Simulation summary

Crystal  Case  Method  Remark  Result
*CH<sub>2</sub>CH<sub>2</sub>CHC → *CHCH<sub>2</sub>CHC + *H over Ir(211)  -  rev-vdW-DF2  -  length of the breaking C-H bond in the transition state 1.53 Å; ν<sub>imag</sub> of the transition state (magnitude, slab frozen) 734 cm^-1; net Bader charge on the adsorbate in the activated complex -0.42 e; ZPVE correction to the forward barrier height -0.12 eV
the reaction Ti(CH3)2Cp2* → Ti(cyclo[CCHCHCHCH])(CH3)2(Cp)* + H* on Si-terminated C54-TiSi2(111)  -  rev-vdW-DF2  -  length of the breaking C-H bond in the transition state 1.55 Å; ν<sub>imag</sub> of the transition state (magnitude, slab frozen) 846 cm^-1; net Bader charge on the adsorbate in the activated complex -0.92 e; ZPVE correction to the forward barrier height -0.12 eV
reaction RhCp(CO)2* → Rh(cyclo[CCHCHCHCH])(CO)2* + H* on Rh(111) precovered with 5.1 O per nm²  A = 1.57 nm²  rev-vdW-DF2  -  length of the breaking C-H bond in the transition state 1.63 Å; ν<sub>imag</sub> of the transition state (magnitude, slab frozen) 693 cm^-1; net Bader charge on the adsorbate in the activated complex 0.01 e; ZPVE correction to the forward barrier height -0.17 eV
reaction Ni(iPr-dad)2* + O* → Ni(CH3CH(CH3)NCHCHNC(CH3)CH3)(iPr-dad)* + OH* on Ni(111)  iPr-dad: 1,4-diisopropyl-1,4-diazabutadiene  rev-vdW-DF2  -  length of the breaking C-H bond in the transition state 1.53 Å; forming H-O bond distance at the TS 1.15 Å; ν<sub>imag</sub> of the transition state (magnitude, slab frozen) 1208 cm^-1; net Bader charge on the adsorbate in the activated complex -1.23 e; ZPVE correction to the forward barrier height -0.13 eV
dissociation of cyclo[CH<sub>2</sub>CH<sub>2</sub>CH<sub>2</sub>CHCHCH]* into chd* and H* on the Ru(10-15) surface  chd: 1,3-cyclohexadiene  rev-vdW-DF2  -  length of the breaking C-H bond in the transition state 1.50 Å; ν<sub>imag</sub> of the transition state (magnitude, slab frozen) 784 cm^-1; net Bader charge on the adsorbate in the activated complex -0.24 e; ZPVE correction to the forward barrier height -0.14 eV
the reaction cyclo[CH(O)CHCHCHCH]* + O* → cyclo[CCHCH(O)CHCH]* + OH* on W(110)  -  rev-vdW-DF2  -  length of the breaking C-H bond in the transition state 1.60 Å; forming H-O bond distance at the TS 1.20 Å; ν<sub>imag</sub> of the transition state (magnitude, slab frozen) 1360 cm^-1; net Bader charge on the adsorbate in the activated complex -2.67 e; ZPVE correction to the forward barrier height -0.14 eV
surface decomposition of CH<sub>3</sub>CH<sub>2</sub>CH<sub>2</sub>* to CH<sub>3</sub>CHCH<sub>2</sub>* + H* on the Si termination of tetragonal-phase WSi<sub>2</sub>(112)  -  rev-vdW-DF2  the barrier may be too low, as DFT didn't follow the whole path  length of the breaking C-H bond in the transition state 2.02 Å; ν<sub>imag</sub> of the transition state (magnitude, slab frozen) 375 cm^-1; net Bader charge on the adsorbate in the activated complex -0.70 e; ZPVE correction to the forward barrier height -0.19 eV
the reaction CH3CCH* → CH3CC* + H* on Mo/N-terminated β-Mo2N(001)  -  rev-vdW-DF2  -  length of the breaking C-H bond in the transition state 1.54 Å; ν<sub>imag</sub> of the transition state (magnitude, slab frozen) 765 cm^-1; net Bader charge on the adsorbate in the activated complex -1.04 e; ZPVE correction to the forward barrier height -0.10 eV
CH<sub>2</sub>CH(ads) → C<sub>2</sub>H<sub>2</sub>(ads) + H(ads) on CoAl(110) with mixed Al/Co termination  -  rev-vdW-DF2  -  length of the breaking C-H bond in the transition state 1.56 Å; ν<sub>imag</sub> of the transition state (magnitude, slab frozen) 704 cm^-1; net Bader charge on the adsorbate in the activated complex -1.22 e; ZPVE correction to the forward barrier height -0.13 eV
the reaction Mo(N(CH3)2)4* → Mo(CH3NCH2)(N(CH3)2)3* + H* on Mo(110) precovered with 24.0 B per nm²  1.75 nm² cell  rev-vdW-DF2  the search may have missed a lower arrangement of the layer  length of the breaking C-H bond in the transition state 1.38 Å; ν<sub>imag</sub> of the transition state (magnitude, slab frozen) 966 cm^-1; net Bader charge on the adsorbate in the activated complex -0.18 e; ZPVE correction to the forward barrier height -0.17 eV
CH<sub>3</sub>CH(CH<sub>2</sub>)NC(CH<sub>2</sub>)N(ads) → CH<sub>3</sub>C(CH<sub>2</sub>)NC(CH<sub>2</sub>)N(ads) + H(ads) on NiSi(111) with mixed Ni/Si termination  -  rev-vdW-DF2  a much lower path may exist  length of the breaking C-H bond in the transition state 1.46 Å; ν<sub>imag</sub> of the transition state (magnitude, slab frozen) 551 cm^-1; net Bader charge on the adsorbate in the activated complex -2.80 e; ZPVE correction to the forward barrier height -0.19 eV
CHCCHCC(ads) → CCCHCC(ads) + H(ads) on NiAl(110) with mixed Al/Ni termination  -  rev-vdW-DF2  -  length of the breaking C-H bond in the transition state 1.62 Å; ν<sub>imag</sub> of the transition state (magnitude, slab frozen) 811 cm^-1; net Bader charge on the adsorbate in the activated complex -2.27 e; ZPVE correction to the forward barrier height -0.15 eV
cleavage of hydrogen from surface-bound CHNH, with CNH and H both staying adsorbed, on RuAl(100) terminated by aluminum  -  rev-vdW-DF2  -  length of the breaking C-H bond in the transition state 1.90 Å; ν<sub>imag</sub> of the transition state (magnitude, slab frozen) 570 cm^-1; net Bader charge on the adsorbate in the activated complex -2.38 e; ZPVE correction to the forward barrier height -0.16 eV
CH<sub>2</sub>CHCC(ads) → CHCHCC(ads) + H(ads) on RhAl(110) with mixed Al/Rh termination  -  rev-vdW-DF2  -  length of the breaking C-H bond in the transition state 1.61 Å; ν<sub>imag</sub> of the transition state (magnitude, slab frozen) 803 cm^-1; net Bader charge on the adsorbate in the activated complex -1.18 e; ZPVE correction to the forward barrier height -0.14 eV
surface decomposition of CH<sub>2</sub>C* to CHC* + H* on the Si termination of tetragonal-phase MoSi<sub>2</sub>(112)  -  rev-vdW-DF2  -  length of the breaking C-H bond in the transition state 1.77 Å; ν<sub>imag</sub> of the transition state (magnitude, slab frozen) 753 cm^-1; net Bader charge on the adsorbate in the activated complex -2.12 e; ZPVE correction to the forward barrier height -0.17 eV
the reaction CH3NHCH2* → CH3NHCH* + H* on Co(0001)  -  rev-vdW-DF2  -  length of the breaking C-H bond in the transition state 1.62 Å; ν<sub>imag</sub> of the transition state (magnitude, slab frozen) 808 cm^-1; net Bader charge on the adsorbate in the activated complex -0.29 e; ZPVE correction to the forward barrier height -0.15 eV